| compound | system | theory | remark | result |
|---|---|---|---|---|
| OH-terminated α-cristobalite SiO2(101) bearing 4.9 single Si–OH groups per square nanometer | F atom (bonded to Si of the surface) of reacted F2 (split into F (on Si) and FHO (with OH from the slab, with no bond to the surface)), at a coverage of 0.61/nm² | r²SCAN ΔSCF on r²SCAN+rVV10 geometries | its lab check passed, but had no case like this; other products may be lower | core-level F 1s binding energy (from the vacuum level of the adsorbate-free surface, calibrated to one measured line) 692.44 eV |
| H-terminated Si(100)-(2×1), one H per dimer atom, after substituting Cl for 6.8 H per nm² | removal of one surface atom as SiCl4(g), lateral cell area of 1.18 nm² | RPBE//r²SCAN+rVV10 | not checked against measurements; an upper bound | removal energy (at the easiest site found, with any ligands taken from the surface) 4.32 eV |
| thermal ALD of RuAl on Al-terminated RuAl(100) from Ru(dmbd)(CO)3, then Al(CH3)3 | doses: 10 Pa for 2 s then 100 Pa for 10 s, with 5 s purges, dmbd: 2,3-dimethylbutadiene | a mean-field microkinetic model on RPBE//rev-vdW-DF2 (worse than guessing on published processes) | this model missed its lab check; growth from the precursor alone may be false; the model has no sink for the precursor's carbon, so any that stays limits growth; no growth of RuAl, with solid C favoured; that may be false, as this functional puts deposition too far uphill; not yet steady | net Al growth per cycle (200 °C) 0.00 atoms/nm²; net Ru growth per cycle (200 °C) 0.00 atoms/nm² |
| non-crystalline In–Ga–Zn oxide with [In]:[Ga]:[Zn] = 1:4:1 | O atom (neighbours Ga at 1.84 Å (which has 3 O), Ga at 1.84 Å (4 O), Ga at 2.06 Å (5 O); 2.89 Å from the defect) at an O vacancy (charge +1; the missing O was bonded to 1 In and 2 Ga; nearest metals Ga at 1.5 Å, Ga at 1.8 Å, In at 2.2 Å, Ga at 3.4 Å and In at 3.4 Å) | LAK on r²SCAN geometries | a learned potential made the glass; this form is never the stable one in HSE06 | net s spin on the atom (in its PAW sphere) 0.006 electrons; net p spin on the atom (in its PAW sphere) 0.048 electrons |
| CsCl-type RuAl(110) / 4 atomic planes of bcc W(110) / CsCl-type RuAl(110) junction | bottom-up layer order, 2:4:2 surface-cell ratio, up to 3.9% applied strain, close-packed rows parallel | r2SCAN | this method missed its lab check; an idealized interface; it has moments that may be an artifact | work of adhesion (between the W and the upper RuAl) 5.80 J/m² |
| aqueous conversion of [Zn(C4H4O4)(H2O)5] (octahedral, singlet, ligand bound by 1 carboxyl O) to [Zn(C4H4O4)(H2O)4] (octahedral, singlet, ligand bound by 2 carboxyl O) | balanced by liquid water; ligand, in any protonation state: succinate | r²SCAN-D4/SMD//B3LYP-D4 with no outer waters | not checked against measurements | standard Gibbs energy change at 25 °C 1.7 kJ/mol |
| bare Mo(110) | MoCl5 adsorbed on a full inhibitor layer of CF3COOH (bound by CF3COOH → C2OF3* + O* + ½ H2; 3.9 per nm²), less one molecule per cell,, 1.54 nm² cell, gas at 10 Pa | transition-state theory on optB88-vdW//r²SCAN+rVV10 | not checked against measurements; the inhibitors move aside, over an unknown barrier; with estimated vibrations | log10 of the equilibrium fractional coverage by the intact molecule, ignoring reactions (400 °C) -1.7 |
| non-crystalline In–Ga–Zn oxide with [In]:[Ga]:[Zn] = 5:1:6 | O atom (neighbours Ga at 1.82 Å (which has 4 O), Zn at 1.90 Å (4 O), In at 2.16 Å (5 O); 2.71 Å from the defect) at interstitial H (charge -1; as H on metal; nearest metals Zn at 1.7 Å, Zn at 1.7 Å, Ga at 2.8 Å, Zn at 3.0 Å and In at 3.1 Å) | r2SCAN | not checked against measurements; a learned potential made the glass; usually not the lowest form at this charge; without the cell's charged background, about 0.2 eV higher per unit of positive charge; with the core hole its sign may differ | initial-state O 1s binding-energy shift (relative to its element's mean in the defect-free film) -0.39 eV; initial-state O 1s binding-energy shift (relative to the same atom without the defect) -0.37 eV |